Calculated properties

Q: What does hybrid DFT (HSE06) give for the complex formed by a substitutional gallium impurity and the lithium interstitial (Ga$_{\mathrm{Si}}$–Li$_{\mathrm{i}}$) in c-Si (in its lowest form at each charge)?
A: The lowest principal value of the elastic dipole (positive if it expands the crystal) (charge 0) is 5.1 eV, the middle principal value of the elastic dipole (positive if it expands the crystal) (charge 0) is 5.1 eV and the highest principal value of the elastic dipole (positive if it expands the crystal) (charge 0) is 6.0 eV.